Calculations on Ag3W (space group #221) with DFT (PBEsol) yield a near-Fermi-level density of states (DOS, window half-width ≈ 0.2 eV) of 2.112 states/eV per atom and a ⟨vF⟩ of 1.742 10⁵ m/s. With DFT (PBEsol), we obtain for NiPt2Fe (space group #47) a near-Fermi-level density of states (DOS, window half-width ≈ 0.2 eV) of 1.142 states/eV per atom, a ⟨vF⟩ of 2.996 10⁵ m/s, a spin polarization near the Fermi level of -25.87 %, a maximum local spin moment of 2.934 μ_B, a magnetocrystalline anisotropy energy (positive for an easy axis) of -0.492 meV/atom and a MAE per unit volume (positive for easy-axis anisotropy) of -6.009 MJ/m³. With DFT (PBEsol), we obtain for GaAl5Ni6 (space group #65) a near-Fermi-level density of states (DOS, window half-width ≈ 0.4 eV) of 0.446 states/eV per atom, a modulus of rigidity (Hill average) of 77.59 GPa, a Young's modulus (Voigt–Reuss–Hill average) of 202.7 GPa, a Poisson's ratio (Voigt–Reuss–Hill average) of 0.306, an aggregate compressional wave velocity VP of 6.508 km s⁻¹ and a transverse sound velocity vt of the polycrystalline aggregate of 3.438 km s⁻¹. Calculations on ZrTaHf2S8 (space group #156) with vdW-DF-C09 yield a near-Fermi-level density of states (DOS, window half-width ≈ 0.4 eV) of 0.239 states/eV per atom. With DFT (r2SCAN), we obtain for Al3NiRu2 (space group #123) a ΔEf of -0.7 eV/atom. Calculations on NbCuSe3 (space group #148) with MACE-MPA-0 (machine-learned potential) yield an elastic stiffness coefficient c11 of 43.65 GPa, an elastic stiffness coefficient c12 of 84.39 GPa, an elastic stiffness coefficient c13 of 46.96 GPa, an elastic stiffness coefficient c33 of 101.3 GPa and an elastic stiffness coefficient c44 of -0.82 GPa. With vdW-DF3-opt1, we obtain for CuAg6 (space group #148) a near-Fermi-level density of states (DOS, window half-width ≈ 0.2 eV) of 0.265 states/eV per atom. With DFT (r2SCAN), we obtain for RuTiBa2O6 (space group #123) (P4/mmm ordering, 33% unlike pairs) a near-Fermi-level density of states (DOS, window half-width ≈ 0.4 eV) of 0.356 states/eV per atom and a total energy with respect to the Fm-3m-ordered phase of 31.86 meV/atom. With PET-OMat-S (machine-learned potential), we obtain for Nb3MnSi2Sn2 (space group #187) a modulus of rigidity (Hill average) of 66.03 GPa, a Young's modulus (Voigt–Reuss–Hill average) of 166.3 GPa, an elastic stiffness coefficient c11 of 173.2 GPa, an elastic stiffness coefficient c12 of 86.12 GPa, an elastic stiffness coefficient c13 of 86.25 GPa and an elastic stiffness coefficient c33 of 171.7 GPa. With DFT (r2SCAN), we obtain for BiBa5PO2 (space group #8) a ΔEf of -1.9 eV/atom. With DFT (r2SCAN), we obtain for Sn3U (space group #123) (+4.5% biaxial strain in (110), no Poisson relaxation) a near-Fermi-level density of states (DOS, window half-width ≈ 0.4 eV) of 0.685 states/eV per atom and a maximum local spin moment of 2.553 μ_B. With r2SCAN+rVV10, we obtain for IrNi4 (space group I4/mmm) (remark: doubtful) a ΔEf of 0.1 eV/atom. With RS-DDH, we obtain for BaNaP (space group #216) a calculated E_gap of 2.0 eV. With DFT (LDA), we obtain for C6H14S5 (space group C2) (at 3 GPa) a hole effective mass mh* harmonically averaged over directions of 1.167 m_e. Calculations on V3Al (space group Pm-3n) with hybrid DFT (HSE06) yield a ΔEf of -0.2 eV/atom. With PET-OMat-S (machine-learned potential), we obtain for Ni3W (space group #223) a lowest zone-center optical phonon frequency (negative if imaginary) of 99.77 cm⁻¹.